DFT results

At the DFT (PBEsol) level, HfSnGe2O8 in Imm2, No. 44 shows a mean electron effective mass of 0.26 electron masses.
At the PET-OMAD-S (machine-learned potential) level, Zn7S6Te in Imm2 shows a shear modulus (Hill average) of 31.14 GPa, a Young's modulus (Hill average) of 81.40 GPa, a highest zone-centre vibration of the computed cell of 330.6 cm⁻¹, a Poisson's ratio (Hill average) of 0.307, a longitudinal speed of sound in a polycrystal of 4.963 km/s and a transverse speed of sound in a polycrystal of 2.619 km/s.
At the hybrid DFT (HSE06) level, K3OI in Pm-3m, No. 221 shows a calculated band gap of 2.25 eV.
At the DSH level, Bi3Sb3WO12 in R3, No. 146 shows a calculated band gap of 4.00 eV.
At the AM05 level, Ba2GaO3Cl in P4/nmm, No. 129 shows a mean electron effective mass of 0.36 electron masses.
At the DFT (PBEsol) level, MgGa2 in P6/mmm, No. 191 shows a resistivity times mean free path, ρλ (along c) of 6.549 10⁻¹⁶ Ω m².
According to GW (G0W0@HSE06), H4GeNCl3 in R3, No. 146 (at 0.5 gigapascals) has a calculated band gap of 4.44 eV.
At the OFR2 level, Nb2W5 in R-3m, No. 166 shows a volume of 16.2 Å³ per atom.